Calculated properties

trigonal Br2 Cs1 Ge1 I1 (P31, trigonal) by r2SCAN+rVV10 -> density-of-states mass of the electrons 0.30 mₑ, electron mass in the lightest direction 0.20 mₑ, electron mass in the heaviest direction 0.41 mₑ, electrons' distance to the next band at their edge 0.25 eV, density-of-states mass of the holes 0.17 mₑ, hole mass in the lightest direction 0.15 mₑ
pseudocubic CdIn2Se4 by r2SCAN+rVV10 -> density-of-states mass of the electrons 0.15 mₑ, electron mass in the lightest direction 0.15 mₑ, electron mass in the heaviest direction 0.17 mₑ, electrons' distance to the next band at their edge 1.42 eV, density-of-states mass of the holes 3.59 mₑ, hole mass in the lightest direction 0.82 mₑ; vs measured: electron mass = 0.15 m_e (α, 300 K, thermoelectric power)